formula  symmetry  system  functional  remark  magnetization M [μ_B/atom]
CrIr  P4/mmm, tetragonal  (110) surface, 5.6 Å thick layer  PBEsol+SOC  doubtful: the cells may be in different spin or electronic states, so their differences needn't come from the stated change  0.48
AlCoIrMn  F4̄3m, cubic  (110) surface, 10.3 Å thick layer  LDA  -  0.94